Calculated properties

| Compound | Symmetry | System | Functional | Remark | Result |
|---|---|---|---|---|---|
| bare W(110) surface | - | reaction Si2Cl6 → Si2Cl5* + Cl* at a full inhibitor layer of butanethiol (bound by BuSH → C4H9* + S* + ½ H2; 2.7 per nm²), 1.48 nm² cell | rev-vdW-DF2//r2SCAN+rVV10 | not checked against measurements; an unconfirmed saddle | transition-state energy relative to the separated reactants 0.33 eV; surface reaction barrier starting from the adsorbed state 0.94 eV; ΔETS, inhibited minus uninhibited surface, each at its best site 0.86 eV |
| AlMe3 adsorbed on bare Cu(100) | - | coverage 0.99 per nm², intact | rev-vdW-DF2 | the same calculation in r2SCAN+rVV10 missed its lab check | adsorption energy referenced to half a gas-phase Al2Me6 dimer -0.55 eV |
| 4H-silicon carbide | - | H-C pair (H_i–C_Si), on the quasi-cubic site of Si, net spin 1 μB at charge 0 and 0 μB at charge -1 | HSE06 | such values missed their lab check | lattice relaxation energy in charge state 0, starting from the relaxed structure of charge state -1 0.83 eV; S (q = 0, from the q = -1 geometry) 5.1; effective vibrational energy ħΩ of the charge 0 state along the 0/-1 configuration coordinate 168 meV; lattice relaxation energy in charge state -1, starting from the relaxed structure of charge state 0 0.44 eV; S (q = -1, from the q = 0 geometry) 2.8; effective vibrational energy ħΩ of the charge -1 state along the 0/-1 configuration coordinate 166 meV |
| gas-phase dissociative ionization e⁻ + SiMe3 → SiMe2⁺ + CH3 + 2 e⁻ | - | - | B2GP-PLYP-D3(BJ)//ωB97X-D3(BJ) | not checked against measurements | thermodynamic threshold (T = 0 K) 10.32 eV |
| CH2C(O)CHCO* on Ru(0001) | - | - | rev-vdW-DF2 | this method missed its lab check | formation energy referenced to gas-phase CH4, H2O and H2 3.56 eV |
| aluminum nitride | P63mc | wurtzite structure, in biaxial tension in (11-20), equal strains in the plane, free along its normal | r²SCAN | - | normal stress σ along the in-plane [0001] direction at the highest point of the stress-strain curve (σ > 0 in tension) 41.6 GPa; in-plane normal stress component orthogonal to [0001] at the stress maximum (positive if tensile) 43.2 GPa; smallest aluminum–nitrogen separation at maximum stress between atoms that were neighbours at zero strain 1.94 angstrom; longest Al-N distance at maximum stress among pairs that are neighbours in the undeformed lattice 2.22 angstrom |
| the gas-phase dissociation Zn(OSiH3) → Zn + SiH3O | - | - | r2SCAN-D4//ωB97X-D3(BJ) | not checked against measurements | bond dissociation energy at 0 K 2.11 eV |
| otherwise H-covered Si(001)-2×1, with one Sn atom in the nearest like top site that isn't bonded to the site | - | reaction SiH2Cl2(g) → SiH2Cl* + Cl* (dissociative adsorption) at the two atoms of one dimer (bare Si and bare Si), 2.36 nm² cell | transition-state theory on HSE06-D3(BJ)//r2SCAN+rVV10 | r2SCAN+rVV10 missed its lab check on barriers | log10 of the gas-surface reaction rate in s⁻¹ per free site at a reactant gas pressure of 1 Torr and 400 °C 4.6; log10 of the gas-surface reaction rate in s⁻¹ per free site at a reactant gas pressure of 1 Torr and 600 °C 3.9; log10 of the gas-surface reaction rate in s⁻¹ per free site at a reactant gas pressure of 1 Torr and 800 °C 3.5; log10 of the gas-surface reaction rate in s⁻¹ per free site at a reactant gas pressure of 1 Torr and 1000 °C 3.2 |
| InGaZnO4 (amorphous, initially bare) after HF adsorption to a surface coverage of 7.7 per square nanometer | - | reaction HF(g) → HF(surface, split or whole), 1.16 nm² cell | r2SCAN+rVV10 | not checked against measurements; a rebuilt layer, which a real surface needn't reach; one patch of a glass that a learned potential made | mean differential reaction energy over the range from zero to this coverage -1.71 eV; average reaction energy from 6.0 per nm² to this coverage -1.44 eV |
| zinc oxide | - | Cd substitutional on Zn, neutral, 1e20 defects/cm³, 300 K, relaxation-time approximation | HSE06 (partly with r2SCAN force constants) + T-matrix and Boltzmann transport | the same calculation in r2SCAN missed its lab check | vibrational frequency below which modes carry 50% of the phonon heat flux 1.8 THz; phonon mean free path at 50% cumulative thermal conductivity 120 nm |
| LaLuO3 with the perovskite structure | - | (001) film at +2% biaxial strain, space group P21/m, pseudocubic axes a ≤ b | r2SCAN+rVV10 | this method missed its lab check; r2SCAN+rVV10 missed a lab check of how strain shifts anatase's soft mode | wavenumber of the soft transverse optical phonon polarised along a 77 cm⁻¹; soft TO mode frequency for E ∥ b 77 cm⁻¹; frequency of the soft mode polarized along c 126 cm⁻¹; ratio of the soft-mode dielectric strength to the ionic permittivity along a 0.14; soft-mode share of the b-axis lattice permittivity 0.18; relative weight of the soft mode in the phonon part of the permittivity (E ∥ c) 0.21 |
| titanium disilicide | Fddd | random substitution of titanium by silicon, 6.2 per 100 lattice sites, or 19% of the Ti sites, atoms at rest, averaged over directions | PBEsol + Kubo-Greenwood | not checked against measurements; many defects may have changed form on relaxing | residual (zero-temperature) resistivity 102 uOhm cm; ratio of residual resistivity ρ0 to defect content 16 μΩ cm per % of sites |